Computed values

Task: estimate the DFT-r2SCAN result for TiTaCo₂ (space group P4/mmm, tetragonal).
Answer: states at the Fermi level 0.70 per eV per atom

Q: What does DFT-r2SCAN give for Sr₂PtGa₇ (space group P4̄m2, tetragonal)?
A: The states at the Fermi level is 0.33 per eV per atom.

Task: estimate the DFT-r2SCAN result for Y₇Pd₂Se₂ (space group Imm2, orthorhombic).
Answer: states at the Fermi level 0.64 per eV per atom

Q: What does DFT-r2SCAN give for YRu₂Ga₂B (space group P4/mmm, tetragonal)?
A: The states at the Fermi level is 0.28 per eV per atom.